DFT results

Sb substituting for Si in Pt3Si (space group C2/m) (1 in 8) was studied in r2SCAN+SOC (remark: doubtful: it includes the strain energy of another functional's geometry), where its substitution energy E_sub equals 1.97 eV.
Within SG4, LaPdP(112̄0) surface (space group P6₃/mmc, no. 194) (4.2 Å film) is found to have an ionization energy of 3.58 eV.
Neutral antisite Ga on the Sc sublattice (14-fold site) in Sc₄CoZnGa₂ (space group R3̄m, no. 166) (32-atom cell) was studied in HSE06, where its density of states within about 0.4 eV of the Fermi energy equals 0.361 states/eV per atom, its degree of spin polarisation around E_F equals -1.92 %, its cell spin magnetic moment equals 2.822 Bohr magnetons and its largest single-site spin moment (m_max) equals 1.903 Bohr magnetons.
Within r2SCAN, Sr₂Pd₆Cu₃Ag (space group P6̄m2, no. 187) is found to have a density of states within about 0.4 eV of the Fermi energy of 0.431 states/eV per atom and a ΔE_mix vs. P6/mmm SrPd₃Cu₂ and P6/mmm SrPd₃Ag₂ of 11.46 meV per atom.
A vanadium-for-Sn substitution in A15 Nb₃Sn (1 in 8) was studied in r2SCAN, where its lattice parameter along the a axis equals 5.285 angstrom, its doped-site bond distance d_avg, averaged over the 12 nearest neighbours equals 2.890 angstrom and its volumetric strain based on volume per atom equals -1.090 %.
ordered Sr₂Ta₀.₅Nb₁.₅O₇ (space group Amm2, no. 38) was studied in PBEsol, where its formation energy from the elements equals -3.08 eV atom⁻¹.
Within r2SCAN, CsCuS(100) surface (space group Cmcm, no. 63) (7.9 Å film) is found to have an ionization energy of 2.57 eV.
VW (space group Pm3̄m, no. 221) was studied in r2SCAN+D3(BJ), where its density of states within about 0.4 eV of the Fermi energy equals 0.860 states/eV per atom.
Within r2SCAN, a neutral vacant Ge site in BaRh₃Ge₂ (space group Imma, no. 74) (36-atom cell, from the pure elements) is found to have a formation energy E_f of 2.88 eV.
The (100) surface of SrPd2Si2 (space group I4/mmm) (6.4 Å film) was studied in r2SCAN+SOC, where its work function equals 3.56 eV.
Within r2SCAN+SOC, an Al-for-Si substitution in LaRh₆Si₃Sb (space group P6̄m2, no. 187) (1 in 9) is found to have a density of states within about 0.4 eV of the Fermi energy of 0.392 states/eV per atom.
Cr substituting for Pt in PtCu3 (space group Pm-3m) (1 in 8) was studied in HSE06, where its substitution energy E_sub equals 0.98 eV.
ordered Mg₀.₂Cd₀.₄Zn₀.₄S (space group Cm, no. 8) was studied in r2SCAN, where its V/N equals 22.3 Å3/atom.
Within r2SCAN, the (100) surface of Ti4VIr3 (space group I4/mmm) (8.7 Å film) is found to have a computed bandgap energy of 0.00 eV.
A 2D sheet of Ca₂HgBr₆ (space group C2/m, no. 12) (4 layers) was studied in r2SCAN+D3(BJ)-ATM, where its electron affinity χ equals 4.97 eV.
Neutral antisite Ti on the Al sublattice in Ti₃Pd₄Al (space group Pmma, no. 51) (32-atom cell, from the pure elements) was studied in r2SCAN, where its formation energy E_f equals 0.49 eV.
Within PBEsol, RbICl₆ (space group R3̄m, no. 166) is found to have a computed bandgap energy of 1.78 eV.
A Pb-for-Zn substitution (site 1 of 2) in beta-ZnP₂ (space group P2₁/c, no. 14) (1 in 16) was studied in r2SCAN+rVV10, where its substitution energy E_sub equals 3.03 eV.
A Sn-for-Ta substitution (16-fold site) in Ta₃Nb₃Co₇ (space group R3m, no. 160) (1 in 12) was studied in HSE06, where its density of states within about 0.4 eV of the Fermi energy equals 0.623 states/eV per atom.
Pd₄Ni₂Ge₂Si(010) surface (space group Amm2, no. 38) (16.3 Å film) was studied in PET-OMat-S (machine-learned potential), where its γ_surf equals 1.41 J/m2.
Within r2SCAN, Pt₃Sn₄(001) surface (space group C2/m, no. 12) (16.2 Å film) is found to have a γ_surf of 0.84 J/m2.
Within r2SCAN, SrCaSb (space group I4/mmm) is found to have a V/N of 34.6 Å3/atom.
Ca₂YAl₉ (space group R3̄m, no. 166) was studied in r2SCAN, where its lattice parameter along the a axis equals 5.574 angstrom and its unit-cell edge length c equals 26.62 angstrom.
Within PBEsol, the (101) surface of Fe4Rh5Cu (space group P4/mmm) (5.8 Å film) is found to have a work function of 4.36 eV.